First-principles data

monoclinic Na4SiCN4 (C2/m, No. 12) was studied in r2SCAN, where its density ρ equals 2.185 g/cm3, its nearest-neighbor distance averaged over all atoms equals 1.804 Å, its cell parameter a equals 11.41 Å, its b lattice parameter equals 5.028 Å, its lattice parameter c equals 5.002 Å and its lattice parameter β (conventional cell) equals 95.11 °.
Within MN15, monoclinic Cs4H2ClBr (P2/m, No. 10) (pressurized to 6 GPa) is found to have a calculated lowest direct band-gap energy E_dir of 4.752 eV.
Within r2SCAN, rhombohedral LuGaSe2 (R-3m, No. 166) (remark: without LO-TO splitting) is found to have a highest phonon wavenumber at q = 0 (without LO–TO splitting) of 165 cm-1.
monoclinic Cu4ZnAl (C2/m, No. 12) (+1.5% (100) biaxial strain) was studied in PBEsol, where its lowest Γ-point phonon frequency excluding acoustic modes (imaginary reported as negative) equals 119.4 cm-1.
Within r2SCAN, rhombohedral Sc4PdNi2Cu (R-3m, No. 166) (+0.5% (10-10) biaxial strain) is found to have a lowest Γ-point phonon frequency excluding acoustic modes (imaginary reported as negative) of 72.96 cm-1.
Within OFR2, rhombohedral CaYS2 (R-3m, No. 166) is found to have a formation energy of -2.24 eV/atom.
CsRb2Ir3S6 (Cm) (-1% biaxial strain in the (001) plane) was studied in PBEsol, where its average volume per atom equals 20.8 Å³ per atom.
Within BLYP, trigonal Ni2AuSn2 (P3m1, No. 156) (pressurized to 9 GPa) is found to have a calculated electronic band gap of 0.00 eV.
rhombohedral Rb2AuI (R3m, No. 160) was studied in HSE06, where its average volume per atom equals 48.6 Å³ per atom.
monoclinic Cs2Hg2Br2I3Cl (Pm, No. 6) was studied in r2SCAN, where its density ρ equals 4.542 g/cm3, its nearest-neighbor distance averaged over all atoms equals 2.820 Å, its cell parameter a equals 8.074 Å, its b lattice parameter equals 6.779 Å, its lattice parameter c equals 8.754 Å and its lattice parameter β (conventional cell) equals 108.5 °.
Within BEEF-vdW, tetragonal La3ZnIn2 (P4/mmm, No. 123) is found to have a density of electronic states g(E) within roughly 0.4 eV on either side of the Fermi level of 0.927 states/eV per atom.
Within rVV10, Tl2O2ClI (Pmm2) (+3.6% biaxial strain in the (001) plane, other dimensions held) is found to have a lowest Γ-point phonon frequency excluding acoustic modes (imaginary reported as negative) of 25.00 cm-1.